First-principles data

We ran optB88-vdW on rev-vdW-DF2 geometries on an ordered monolayer of the phosphonic acid C6H2F5O3P (R-PO(OH)2 → RPO3H* + ½ H2, R = pentafluorophenyl) on pristine Cu(111) (remark: not checked against measurements; a small difference, which magnifies errors) and found that its reaction energy per added molecule (on going from 2.60 to 3.04 per nm², negative if favourable) is -4.0 eV and its reaction energy per added molecule (on going from 3.04 to 3.64 per nm², negative if favourable) is -2.4 eV.

When an inhibitor layer of butylphosphonic acid (bound by BuPO3H2 + OH* → PC4H10O3* + H2O) on amorphous HfO2 with 6.7 OH per nm² (1.19 nm² cell) is calculated with r2SCAN+rVV10 (remark: this method missed its lab check on layers' densities and losses; one patch of a glass that a learned potential made; sensitive to the site; some protons have moved), the reaction energy per added molecule (from 0 to 0.8 per nm²) is -2.15 eV, the reaction energy per added molecule (from 0.8 to 1.7 per nm²) is -1.93 eV, the reaction energy per added molecule (from 1.7 to 2.5 per nm²) is -1.85 eV, the reaction energy per added molecule (from 2.5 to 3.3 per nm²) is -1.21 eV and the reaction energy per added molecule (from 3.3 to 4.2 per nm²) is -0.92 eV.

We ran r2SCAN+rVV10 on an inhibitor layer of hexanethiol (bound by HexSH → C6H13S* + ½ H2) on bare Ru(0001) surface (lateral cell area: 1.57 nm²) (remark: this method missed its lab check on layers' densities and losses) and found that its reaction energy per added molecule (from 0 to 0.6 per nm²) is -3.20 eV, its reaction energy per added molecule (from 0.6 to 1.3 per nm²) is -3.17 eV, its reaction energy per added molecule (from 1.3 to 1.9 per nm²) is -3.23 eV, its reaction energy per added molecule (from 1.9 to 2.5 per nm²) is -2.53 eV, its reaction energy per added molecule (from 2.5 to 3.2 per nm²) is -2.17 eV and its reaction energy per added molecule (from 3.2 to 3.8 per nm²) is -2.58 eV.

We ran rev-vdW-DF2//r2SCAN+rVV10 on an inhibitor layer of methanethiol (bound by MeSH + OH* → CH3S* + H2O) on amorphous Al2O3 with 7.2 OH/nm² (lateral cell area: 1.11 nm²) (remark: r2SCAN+rVV10 missed its lab check on layers' densities and losses; one patch of a glass that a learned potential made; the slab has a lower form) and found that its reaction energy per added molecule (from 0 to 0.9 per nm²) is 0.21 eV, its reaction energy per added molecule (from 0.9 to 1.8 per nm²) is 0.23 eV, its reaction energy per added molecule (from 1.8 to 2.7 per nm²) is 0.14 eV and its reaction energy per added molecule (from 2.7 to 3.6 per nm²) is 0.32 eV.